First-principles data

Ti2VSnSe8 (P-3m1, #164), -3.6% biaxial strain in the (0001) plane, other dimensions held
functional: LDA
density of states within about 0.4 eV of the Fermi level: 0.446 states/eV per atom
spin polarisation near the Fermi level: 7.53 %
largest spin moment on one atom: 0.618 μB

Fe3NiB2 (Cmcm, #63), +2% biaxial strain in the (001) plane
functional: r2SCAN
density of states within about 0.4 eV of the Fermi level: 0.490 states/eV per atom
spin polarisation near the Fermi level: -42.77 %
largest spin moment on one atom: 2.583 μB
energy relative to the unstrained cell: 8.609 meV/atom
mean in-plane stress, positive in tension: 7.403 GPa

NbV3O8 (Cm)
functional: r2SCAN
density of states within about 0.4 eV of the Fermi level: 0.243 states/eV per atom
spin polarisation near the Fermi level: 99.92 %
largest spin moment on one atom: 1.230 μB

HfMoSi4 (Cmme, #67), on the lattice of WMoSi4
functional: LAK
remark: doubtful
density of states within about 0.4 eV of the Fermi level: 0.265 states/eV per atom

Mn2RuPtAs2 (Pmn21, #31), on the lattice of Mn2RuPtP2
functional: optB88-vdW
density of states within about 0.4 eV of the Fermi level: 0.509 states/eV per atom
spin polarisation near the Fermi level: -21.23 %
largest spin moment on one atom: 2.948 μB

Co3Ni5B4 (Amm2, #38), at 8 GPa
functional: SCAN
density of states within about 0.4 eV of the Fermi level: 0.639 states/eV per atom
spin polarisation near the Fermi level: -39.92 %
largest spin moment on one atom: 1.347 μB

HfZrTi4N6 (C2/m, #12)
functional: PBEsol
density of states within about 0.4 eV of the Fermi level: 0.367 states/eV per atom
shear modulus (Hill average): 182.0 GPa
Young's modulus (Hill average): 449.8 GPa
Poisson's ratio (Hill average): 0.236
longitudinal speed of sound in a polycrystal: 8.388 km/s
transverse speed of sound in a polycrystal: 4.931 km/s

CoAl (R-3m), spins ferromagnetic
functional: PBE
density of states within about 0.4 eV of the Fermi level: 0.906 states/eV per atom
spin polarisation near the Fermi level: -35.41 %
largest spin moment on one atom: 0.720 μB

TiTaNbCo9 (P4mm, #99)
functional: PBEsol
density of states within about 0.4 eV of the Fermi level: 1.153 states/eV per atom

Ti2Hf3Nb2C7 (Imm2, #44)
functional: PBE
density of states within about 0.4 eV of the Fermi level: 0.242 states/eV per atom

Co3PtSiGe (Pm, #6)
functional: PBE
density of states within about 0.4 eV of the Fermi level: 0.795 states/eV per atom
spin polarisation near the Fermi level: -32.96 %
largest spin moment on one atom: 0.946 μB

NbMo3Se8 (Pmm2, #25)
functional: LAK
remark: doubtful
density of states within about 0.4 eV of the Fermi level: 0.246 states/eV per atom